Computed values

formula, space group, system, theory, energy relative to the unstrained structure [meV/atom], σ_uniaxial (tensile > 0) [GPa]
Cs4Cu4Te3Se, Cm, -4.5% uniaxial strain along [100], r²SCAN, 4.335, -0.722